Simulation summary

cubic Y2O3 in Ia-3, N on O's site next to interstitial H, in its lowest form at each charge by DD-r²SCAN (remark: not checked against measurements) -> relaxation volume of the defect with charge 0 3.6 Å³, biaxial strain coefficient of the defect formation energy ((001) plane, tensile positive), lowest value over all orientations, charge state 0 -52 meV/%, upper bound over defect orientations of the formation energy change per unit tensile biaxial strain in the (001) plane, defect charge 0 -12 meV/%, minimum ∂E_form/∂ε over orientations, uniaxial tension along [110] with lateral relaxation, charge state 0 -43 meV/%, strain sensitivity of the defect formation energy under [110] uniaxial tensile stress, signed maximum over orientations (q = 0) 8 meV/%
Os2Al3 in I4/mmm, off-center Cl on Os's site by DFT (r2SCAN) -> relaxation volume in a 245-site supercell 11.2 Å³, separation between the defect atom and its nearest Al neighbour 2.32 angstrom, off-center displacement of the Cl defect atom 0.68 angstrom, QTAIM charge of the Cl defect atom -1.18 e
corundum (Al₂O₃), Cl_O, in its lowest form at each charge by hybrid DFT (HSE06) (remark: not checked against measurements) -> relaxation volume in charge state +1 with the Fermi level at the valence band maximum 11.5 Å³, relaxation volume (charge state +1, electron reservoir at the CBM) 19.7 Å³, gradient of formation energy against tensile biaxial strain, (001) plane, charge +1, p-type limit (E_F at VBM) -197 meV/%, dE_f/dε for uniaxial stress ∥ [100] (ε > 0 in tension, q = +1, E_F = E_VBM, min. over orientations) -86 meV/%, max. dE_f/dε over orientations (uniaxial stress ∥ [100], tensile ε > 0, q = +1, E_F = E_VBM) -61 meV/%
wurtzite BeO in P6₃mc, F_O, in its lowest form at each charge by DFT (r2SCAN) (remark: not checked against measurements) -> relaxation volume in charge state -1 with the Fermi level at the valence band maximum 9.0 Å³, relaxation volume (charge state -1, electron reservoir at the CBM) 1.1 Å³, gradient of formation energy against tensile biaxial strain, (001) plane, charge -1, p-type limit (E_F at VBM) -120 meV/%, dE_f/dε for uniaxial stress ∥ [100] (ε > 0 in tension, q = -1, E_F = E_VBM, min. over orientations) -50 meV/%, max. dE_f/dε over orientations (uniaxial stress ∥ [100], tensile ε > 0, q = -1, E_F = E_VBM) -35 meV/%
zinc-blende Si₀.₅Ge₀.₅ in F-43m, Pᵢ, an ordered alloy, in the lowest form on its migration path by DFT (PBEsol) (remark: a rival form or path lies close; not checked against measurements) -> relaxation volume in charge state -1 with the Fermi level at the valence band maximum 16.3 Å³, relaxation volume (charge state -1, electron reservoir at the CBM) 19.4 Å³
zinc-blende AlAs in F-43m, interstitial H, in the lowest form on its migration path by hybrid DFT (HSE06) (remark: not checked against measurements) -> relaxation volume in charge state -1 with the Fermi level at the valence band maximum 0.2 Å³, relaxation volume (charge state -1, electron reservoir at the CBM) 3.5 Å³
zinc-blende ZnS, Al_Zn, in its lowest form at each charge by DFT (r2SCAN) (remark: not checked against measurements) -> relaxation volume in charge state +1 with the Fermi level at the valence band maximum 3.1 Å³, relaxation volume (charge state +1, electron reservoir at the CBM) 12.5 Å³, gradient of formation energy against tensile biaxial strain, (001) plane, charge +1, p-type limit (E_F at VBM) -12 meV/%, slope of defect formation energy vs. tensile strain, uniaxial stress along [110], charge +1, Fermi level at the valence band edge -6 meV/%
Ir in Fm-3m, Mo_Ir by DFT (r2SCAN) -> relaxation volume in a 216-site supercell 0.9 Å³, separation between the defect atom and its nearest Ir neighbour 2.70 angstrom, QTAIM charge of the Mo defect atom 1.23 e